DFT results

r2SCAN with half a core hole predicts that an O atom (of a hydroxyl; neighbours Zn at 1.97 Å (which has 4 O), Zn at 2.09 Å (4 O), Zn at 2.22 Å (5 O); H at 0.993 Å; 0.99 Å from the defect) at interstitial H (charge +1; as a hydroxyl; nearest metals Zn at 2.3 Å, Zn at 2.4 Å, Zn at 2.5 Å, Zn at 2.5 Å and Zn at 2.8 Å) in amorphous ternary oxide containing indium and zinc in a mole ratio of 1 to 5 (remark: such values missed their lab check; a learned potential made the glass) has an O K-edge absorption onset shift relative to the same atom without the defect of 1.43 eV and an O K-edge XAS spectral centroid relative to that of the same atom in the absence of the defect of 1.30 eV.